First-principles data

r²SCAN+D3(BJ)-ATM predicts that monoclinic C₂H₉N₄O₄As [#9] (external pressure of 0.5 GPa) has a volume per atom of 8.9 Å³/atom.